First-principles data

When a substitutional Ga impurity at the Ge site in WMoGeSi3 (#63) (16.7% Ga) is calculated with DFT (PBEsol), the density of states within about 0.4 eV of the Fermi level is 0.196 states/eV per atom.

We ran r2SCAN meta-GGA on a neutral W vacancy defect (site 3 of 4) in W5Mo7 (#10) (24-atom cell) and found that its density of states within about 0.4 eV of the Fermi level is 0.531 states/eV per atom.

When a neutral Ir vacancy defect in Zr3Ti2Ir3 (#193) (32-atom cell) is calculated with DFT (PBEsol), the density of states within about 0.4 eV of the Fermi level is 1.046 states/eV per atom.

When a substitutional In impurity at the Al site in HfTi2Al4 (#139) (1 in 16) is calculated with MS-PBEl, the density of states within about 0.4 eV of the Fermi level is 0.693 states/eV per atom.

When YZnGe (#194) is calculated with MVS, the density of states within about 0.4 eV of the Fermi level is 0.183 states/eV per atom.

When MnFe4Co2 (#160) is calculated with r2SCAN+rVV10, the density of states within about 0.4 eV of the Fermi level is 0.791 states/eV per atom, the spin polarisation near the Fermi level is -60.46 % and the largest spin moment on one atom is 3.399 μB.

We ran mBEEF on Ti substituting for Ta in Ta3Ir (Pm-3n) (1 in 24) and found that its density of states within about 0.4 eV of the Fermi level is 0.518 states/eV per atom.

When Rh substituting for Al (6-fold site) in Cu2Al3 (P-3m1) (1 in 18) is calculated with HSE12s, the density of states within about 0.4 eV of the Fermi level is 0.218 states/eV per atom.